| Formula | Symmetry | System | Functional | Remark | Result |
|---|---|---|---|---|---|
| La6GeTe3S2 | No. 12 | (0 1 0) slab, t_film = 19.3 Å | HISS | - | vacuum work function 2.36 eV |
| La5Ag4Sn | No. 123 | - | HSE06 | - | computed band gap E_g 0.00 eV |
| GeSi3 | Pmmn | (100) surface, 5.8 Å film, hydrogen-capped | HSE06 | - | computed minimum direct energy gap 2.144 eV |
| In4AlN5 | I-4m2 | - | TASK | - | electron effective mass 0.11 m0 |
| SrAc2S2H4 | No. 139 | (1 0 0) slab, t_film = 6.2 Å | r2SCAN | - | electron affinity 2.57 eV |
| LaPdAs | No. 63 | - | r2SCAN+SOC | - | computed band gap E_g 0.00 eV |
| SrCl4 | No. 2 | (1 0 0) slab, t_film = 20.3 Å | PBEsol+D3(BJ) | - | electron affinity 4.78 eV |
| post-perovskite magnesium metagermanate | No. 63 | (1 1 0) slab, t_film = 10.8 Å | HSE06 | - | mean nearest-neighbor separation 1.852 Å; separation of the film's two opposite outermost atomic planes 10.06 Å; shortest interatomic distance 1.777 Å |
| Ti4AlSnC2 | No. 187 | (11-20) slab, t_film = 4.6 Å | HSE06 | doubtful: it includes the strain energy of another functional's geometry | surface energy γ 2.42 J m⁻² |
| Sc12GaAl3 | P4/mmm | - | PBEsol | - | a-axis length 4.362 Å; c 17.44 Å |
| CdSnAsSb | No. 160 | (11-20) slab, t_film = 8.9 Å | r2SCAN+SOC | - | computed band gap E_g 0.52 eV |
| monoclinic AlNbO4 | C2/m | (110) surface, 10.7 Å film | PBEsol | - | ionization energy 7.09 eV |
| Ga6AlN7 | No. 160 | substitutional Ge impurity at the Ga site (Ge_Ga) (site 5 of 6), x_Ge = 5.56% | r2SCAN | - | computed widest DOS gap near the Fermi level E_F 1.949 eV; computed electronic gap between occupied and empty levels 0.000 eV |
| V7Pd | No. 229 | - | HSE06 | - | atomic volume 13.1 A^3/atom |
| In7AsSb6 | No. 119 | substitutional Sn impurity at the In site (Sn_In) (site 2 of 4), 1 in every 14 substituted | PET-OMat-S+D3(BJ) (machine-learned potential) | - | substitutional energy 0.41 eV |
| Ge15C | P1 | neutral Ge vacancy (site 2 of 15), 32-atom cell | GFN1-xTB (tight binding) | - | electronic DOS in a window of about ±0.4 eV centered on the Fermi energy 0.314 states/eV per atom |
| Sc2RuSn | No. 123 | (1 1 0) slab, t_film = 6.8 Å | r2SCAN | doubtful | electronic DOS in a window of about ±0.2 eV centered on the Fermi energy 0.688 states/eV per atom |
| Y2CoAl4Ge2 | No. 139 | (0 0 1) slab, t_film = 9.7 Å | SevenNet-0 (machine-learned potential) | - | surface energy γ 0.74 J m⁻² |
| MgMnIn4S8 | No. 160 | substitutional Sn impurity at the In site (Sn_In) (4-fold site), 1 in every 8 substituted | PBEsol+DMFT | not the ground state | highest long-lived on-site d-electron moment in the paramagnetic (PM) phase 4.476 μB; largest instantaneous d-shell magnetic moment 4.521 μB |
| Mg3Cd2ZnTe6 | No. 115 | substitutional As impurity at the Te site (As_Te) (site 2 of 3), 1 in every 24 substituted | r2SCAN+rVV10 | - | computed electronic gap between occupied and empty levels 0.000 eV |
| Mg4ZnSe5 | R3m | - | PBEsol | without LO-TO splitting | ω_max(Γ) 329 cm^-1 |
| Zr5Zn | No. 123 | (1 1 0) slab, t_film = 8.9 Å | HSE06 | - | electronic DOS in a window of about ±0.2 eV centered on the Fermi energy 1.222 states/eV per atom |
| Sr2Sc2O5 | No. 12 | - | mTASK | - | computed minimum direct energy gap 5.722 eV |
| Na2ZrSe3 | No. 12 | (0 1 0) slab, t_film = 12.0 Å | HSE06 | - | ionization energy 6.27 eV |